Calculated properties

formula & symmetry & case & theory & remark & result \\
\hline
MoSi$_2$ & #139 & C11b structure, under a constant hydrostatic pressure of 4 GPa, in tension along [001], other stresses relaxed, stress and strain counted from the hydrostatic state & RPBE & past the first instability in r2SCAN & true stress in tension at 12.5% strain 33.5 GPa; true stress in tension at 15% strain 35.6 GPa; true stress in tension at 17.5% strain 36.6 GPa; true stress in tension at 20% strain 36.8 GPa; true stress in tension at 22.5% strain 36.2 GPa; true stress in tension at 25% strain 35.2 GPa \\
In & I4/mmm & body-centred tetragonal structure, in tension along [001], other stresses relaxed & DFT (r2SCAN) & in r2SCAN the structure is unstable, or nearly so, even before it's strained & true stress in tension at 1% strain 0.12 GPa; true stress in tension at 2.5% strain 0.34 GPa; true stress in tension at 5% strain 0.75 GPa; true stress in tension at 7.5% strain 1.20 GPa; true stress in tension at 10% strain 1.68 GPa; true stress in tension at 12.5% strain 2.15 GPa \\
Ge & Fd-3m & under a constant hydrostatic tension of 2 GPa, in tension along [100], other stresses relaxed, stress and strain counted from the hydrostatic state & DFT (PBEsol) & - & true stress in tension at 15% strain 11.1 GPa; true stress in tension at 17.5% strain 12.3 GPa; true stress in tension at 20% strain 13.2 GPa; true stress in tension at 22.5% strain 13.9 GPa; true stress in tension at 25% strain 14.1 GPa; true stress in tension at 27.5% strain 13.7 GPa \\
Ir & #225 & in tension along [100], other stresses relaxed & DFT (PBEsol) & past the first instability in r2SCAN & true stress in tension at 27.5% strain 52.9 GPa; true stress in tension at 30% strain 52.3 GPa; true stress in tension at 32.5% strain 51.1 GPa \\
NiAl & #221 & in uniaxial strain normal to (111), lateral lattice held & RPBE & - & true stress in tension at 1.2% strain 3.33 GPa; true stress in tension at 3% strain 7.66 GPa; true stress in tension at 6% strain 13.4 GPa; true stress in tension at 9% strain 17.5 GPa; true stress in tension at 12% strain 20.3 GPa \\
CaF$_2$ & #225 & fluorite-type structure, in tension along [110], other stresses relaxed & DFT (PBEsol) & - & true stress in tension at 1% strain 0.95 GPa; true stress in tension at 2.5% strain 2.31 GPa; true stress in tension at 5% strain 4.40 GPa; true stress in tension at 7.5% strain 6.25 GPa; true stress in tension at 10% strain 7.81 GPa \\
BaTiO3 & P4mm & tetragonal perovskite structure, in tension along [001], other stresses relaxed & DFT (r2SCAN) & in r2SCAN the structure is unstable, or nearly so, even before it's strained; the structure may change to another form before the highest stress & true stress in tension at 12.5% strain 3.67 GPa; true stress in tension at 15% strain 3.72 GPa; true stress in tension at 17.5% strain 3.77 GPa; true stress in tension at 20% strain 3.99 GPa; true stress in tension at 22.5% strain 4.39 GPa; true stress in tension at 25% strain 4.92 GPa \\
TaN & #187 & WC-type structure, in uniaxial strain normal to (11-20), lateral lattice held & RPBE & - & true stress in tension at 18% strain 59.0 GPa; true stress in tension at 21% strain 61.7 GPa; true stress in tension at 24% strain 62.9 GPa; true stress in tension at 27% strain 62.9 GPa; true stress in tension at 30% strain 62.0 GPa; true stress in tension at 33% strain 60.2 GPa \\
PtAl$_2$ & #225 & fluorite-type structure, in tension along [111], other stresses relaxed & RPBE & - & true stress in tension at 1% strain 1.18 GPa; true stress in tension at 2.5% strain 2.74 GPa; true stress in tension at 5% strain 5.33 GPa; true stress in tension at 7.5% strain 7.64 GPa; true stress in tension at 10% strain 9.56 GPa; true stress in tension at 12.5% strain 10.9 GPa \\
Al2O3 & R-3c & corundum-type structure, in tension along [10-11], other stresses relaxed & DFT (PBEsol) & - & true stress in tension at 1% strain 3.77 GPa; true stress in tension at 2.5% strain 9.10 GPa; true stress in tension at 5% strain 16.8 GPa; true stress in tension at 7.5% strain 23.0 GPa; true stress in tension at 10% strain 27.5 GPa; true stress in tension at 12.5% strain 30.4 GPa \\
RuAl & Pm-3m & in tension along [111], other stresses relaxed & DFT (PBEsol) & past the first instability in r2SCAN & true stress in tension at 15% strain 24.1 GPa; true stress in tension at 17.5% strain 24.3 GPa; true stress in tension at 20% strain 24.0 GPa; true stress in tension at 22.5% strain 23.9 GPa; true stress in tension at 25% strain 24.1 GPa; true stress in tension at 27.5% strain 24.0 GPa \\
CoSi2 & Fm-3m & fluorite-type structure, in tension along [210], other stresses relaxed & DFT (r2SCAN) & past the first instability in r2SCAN & true stress in tension at 27.5% strain 31.3 GPa; true stress in tension at 30% strain 32.3 GPa; true stress in tension at 32.5% strain 33.0 GPa; true stress in tension at 35% strain 33.2 GPa; true stress in tension at 37.5% strain 33.0 GPa; true stress in tension at 40% strain 32.3 GPa \\
WSi2 & I4/mmm & C11b structure, in uniaxial strain normal to (001), lateral lattice held & RPBE & - & true stress in tension at 1.2% strain 5.87 GPa; true stress in tension at 3% strain 13.4 GPa; true stress in tension at 6% strain 22.9 GPa; true stress in tension at 9% strain 29.5 GPa \\
MoP & #187 & WC-type structure, in tension along [10-10], other stresses relaxed & DFT (PBEsol) & - & true stress in tension at 15% strain 29.8 GPa; true stress in tension at 17.5% strain 31.2 GPa; true stress in tension at 18.4% strain 31.3 GPa; true stress in tension at 20% strain 31.1 GPa; true stress in tension at 22.5% strain 29.1 GPa \\
Al & #225 & in uniaxial strain normal to (100), lateral lattice held & RPBE & - & true stress in tension at 1.2% strain 1.25 GPa; true stress in tension at 3% strain 2.92 GPa; true stress in tension at 6% strain 5.21 GPa; true stress in tension at 9% strain 6.96 GPa; true stress in tension at 12% strain 8.31 GPa; true stress in tension at 15% strain 9.36 GPa \\
Al3Sc & Pm-3m & L12 structure, in tension along [100], other stresses relaxed & DFT (PBEsol) & past the first instability in r2SCAN & true stress in tension at 30% strain 18.4 GPa; true stress in tension at 32.5% strain 18.2 GPa; true stress in tension at 35% strain 17.9 GPa \\
Si & #227 & in uniaxial strain normal to (110), lateral lattice held & DFT (r2SCAN) & - & true stress in tension at 18% strain 21.4 GPa; true stress in tension at 21% strain 22.6 GPa; true stress in tension at 24% strain 23.2 GPa; true stress in tension at 27% strain 23.2 GPa; true stress in tension at 30% strain 22.9 GPa; true stress in tension at 33% strain 22.3 GPa \\
SiO$_2$ & #152 & α-quartz structure, in uniaxial strain normal to (11-20), lateral lattice held & DFT (PBEsol) & - & true stress in tension at 1.2% strain 0.90 GPa; true stress in tension at 3% strain 2.37 GPa; true stress in tension at 6% strain 5.28 GPa; true stress in tension at 9% strain 9.02 GPa; true stress in tension at 12% strain 13.8 GPa; true stress in tension at 13.5% strain 16.7 GPa \\
C & #227 & under a constant hydrostatic pressure of 8 GPa, in tension along [100], other stresses relaxed, stress and strain counted from the hydrostatic state & RPBE & - & true stress in tension at 15% strain 132.8 GPa; true stress in tension at 17.5% strain 149.1 GPa; true stress in tension at 20% strain 163.3 GPa; true stress in tension at 22.5% strain 175.9 GPa; true stress in tension at 25% strain 186.6 GPa; true stress in tension at 27.5% strain 195.6 GPa \\
BN & F-43m & in tension along [100], other stresses relaxed & DFT (r2SCAN) & - & true stress in tension at 15% strain 105.9 GPa; true stress in tension at 17.5% strain 120.3 GPa; true stress in tension at 20% strain 133.3 GPa; true stress in tension at 22.5% strain 145.0 GPa; true stress in tension at 25% strain 155.1 GPa \\
InP & F-43m & under a constant hydrostatic pressure of 4 GPa, in tension along [111], other stresses relaxed, stress and strain counted from the hydrostatic state & RPBE & - & true stress in tension at 15% strain 13.3 GPa \\
GaAs & #216 & ordered alloy with Si substituting for 1 of 8 Ga atoms, neutral Ga7SiAs8 cell of symmetry F-43m, in tension along [111], other stresses relaxed & DFT (PBEsol) & - & true stress in tension at 15% strain 11.3 GPa; true stress in tension at 17.5% strain 11.8 GPa; true stress in tension at 18.8% strain 11.7 GPa; true stress in tension at 20% strain 10.9 GPa \\
TiN & #225 & in tension along [211], other stresses relaxed & DFT (PBEsol) & - & true stress in tension at 1% strain 4.69 GPa; true stress in tension at 2.5% strain 11.3 GPa; true stress in tension at 5% strain 21.3 GPa; true stress in tension at 7.5% strain 29.7 GPa; true stress in tension at 10% strain 36.4 GPa; true stress in tension at 12.5% strain 40.9 GPa \\
Cu & #225 & in uniaxial strain normal to (100), lateral lattice held & DFT (PBEsol) & past the first instability in r2SCAN & true stress in tension at 36% strain 28.1 GPa; true stress in tension at 39% strain 27.8 GPa; true stress in tension at 42% strain 27.2 GPa \\
AlN & #186 & ordered alloy with Ga substituting for 1 of 2 Al atoms, wurtzite structure, neutral AlGaN2 cell of symmetry P3m1, Ga fills whole (0001) planes, in tension along [0001], other stresses relaxed & DFT (r2SCAN) & - & true stress in tension at 1% strain 3.67 GPa; true stress in tension at 2.5% strain 9.28 GPa; true stress in tension at 5% strain 18.2 GPa; true stress in tension at 7.5% strain 26.3 GPa; true stress in tension at 10% strain 32.9 GPa; true stress in tension at 12.5% strain 37.3 GPa \\
Ta & #229 & in uniaxial strain normal to (100), lateral lattice held & DFT (PBEsol) & - & true stress in tension at 1.2% strain 3.30 GPa; true stress in tension at 3% strain 7.80 GPa; true stress in tension at 6% strain 14.2 GPa; true stress in tension at 9% strain 19.4 GPa; true stress in tension at 12% strain 23.5 GPa; true stress in tension at 15% strain 26.9 GPa \\
TiSi2 & Fddd & C54 structure, axes b < a < c, in uniaxial strain normal to (001), lateral lattice held & DFT (PBEsol) & past the first instability in r2SCAN & true stress in tension at 12% strain 28.5 GPa; true stress in tension at 15% strain 30.3 GPa; true stress in tension at 18% strain 31.5 GPa; true stress in tension at 21% strain 32.2 GPa; true stress in tension at 24% strain 32.2 GPa; true stress in tension at 27% strain 31.6 GPa \\
Ru & #194 & in tension along [0001], other stresses relaxed & DFT (r2SCAN) & past the first instability in r2SCAN & true stress in tension at 22.5% strain 51.3 GPa \\
Au & Fm-3m & in tension along [100], other stresses relaxed & RPBE & past the first instability in r2SCAN & true stress in tension at 25% strain 9.83 GPa; true stress in tension at 27.5% strain 10.0 GPa; true stress in tension at 30% strain 10.1 GPa; true stress in tension at 32.5% strain 9.89 GPa; true stress in tension at 35% strain 9.54 GPa \\
SrTiO3 & Pm-3m & cubic perovskite structure, in tension along [110], other stresses relaxed & DFT (PBEsol) & in r2SCAN the structure is unstable, or nearly so, even before it's strained & true stress in tension at 1% strain 2.84 GPa; true stress in tension at 2.5% strain 6.89 GPa; true stress in tension at 5% strain 13.2 GPa; true stress in tension at 7.5% strain 19.0 GPa; true stress in tension at 10% strain 24.3 GPa; true stress in tension at 12.5% strain 29.1 GPa \\
Rh & #225 & under a constant hydrostatic pressure of 8 GPa, in tension along [111], other stresses relaxed, stress and strain counted from the hydrostatic state & DFT (PBEsol) & past the first instability in r2SCAN & true stress in tension at 25% strain 49.6 GPa; true stress in tension at 27.5% strain 48.6 GPa \\
NiSi & #62 & MnP-type structure, axes b < a < c, in tension along [110], other stresses relaxed & DFT (r2SCAN) & not well converged with the k-mesh, so an early peak may not be real & true stress in tension at 1% strain 3.00 GPa; true stress in tension at 2.5% strain 6.97 GPa; true stress in tension at 5% strain 12.1 GPa; true stress in tension at 7.5% strain 16.3 GPa; true stress in tension at 10% strain 18.9 GPa; true stress in tension at 12.5% strain 20.0 GPa \\